Computed values

According to PBE, La4MgOS6 [P63mc] (+1% uniaxial deformation along [0001]) has an orientationally averaged effective hole mass (harmonic average) of 0.794 m0, a strain energy of 0.720 meV atom⁻¹ and a longitudinal stress in uniaxial tension (+) or compression (−) of 1.024 GPa. At the PBEsol level, ordered Cd0.5Zn0.5Se [P3m1] shows an orientationally averaged effective hole mass (harmonic average) of 0.234 m0. According to PBE+D4, CdHg2Te3 [C2] (+0.75% uniaxial deformation along [100]) has an orientationally averaged effective hole mass (harmonic average) of 0.553 m0. At the r2SCAN level, a sheet of Sn2PNCl2 shows an orientationally averaged effective hole mass (harmonic average) of 0.272 m0. At the PBE level, AsClCuLa [R3m] shows an orientationally averaged effective hole mass (harmonic average) of 1.707 m0. At the PBEsol level, KTaO3 [Pm-3m] (-3.6% biaxial strain in the (001) plane) (remark: doubtful) shows an orientationally averaged effective hole mass (harmonic average) of 1.395 m0. According to LDA, ordered GeS0.25Se0.25Te0.5 [Pm] (remark: doubtful: the gap is so narrow that the bands may be inverted) has an orientationally averaged effective hole mass (harmonic average) of 0.190 m0. Experiment gives unstrained OZn (P63mc) a hole mass of 0.59 m_e (overall value). At the LDA (VWN) level, B3 OZn (+3% biaxial strain in (111), no Poisson relaxation) shows an orientationally averaged effective hole mass (harmonic average) of 0.340 m0. At the PBEsol level, HfO9Pb3Zr2 [P3m1] shows an orientationally averaged effective hole mass (harmonic average) of 0.847 m0, a G_VRH of 58.49 GPa, an isotropic Young's modulus in the Voigt–Reuss–Hill (VRH) scheme of 153.4 GPa, an elastic stiffness coefficient c11 of 242.4 GPa and an elastic stiffness coefficient c12 of 106.3 GPa. According to PBE+D3(BJ), ordered In0.5Ga0.5P0.625As0.375 [Cm] (+1.6% uniaxial deformation along [010]) has an orientationally averaged effective hole mass (harmonic average) of 0.106 m0, a strain energy of 1.796 meV atom⁻¹ and a longitudinal stress in uniaxial tension (+) or compression (−) of 1.481 GPa. According to r2SCAN, O6PbRb2SSe [R-3m] (remark: doubtful) has an orientationally averaged effective hole mass (harmonic average) of 7.400 m0. According to PBEsol, ordered Ga0.75Al0.25P0.25As0.75 [Cm] (under biaxial strain of +2.4% in the (010) plane) has an orientationally averaged effective hole mass (harmonic average) of 0.114 m0, a strain energy of 11.85 meV atom⁻¹ and an average in-plane stress (tensile positive) of 3.590 GPa.